Computed values

Formula; Symmetry; Functional; Remark; Energy of mixing from RuAl and RhAl in the Pm-3m structure [meV/atom]
RuRh2Al3; P-3m1, trigonal; SCAN; doubtful: it includes the strain energy of another functional's geometry; -67.38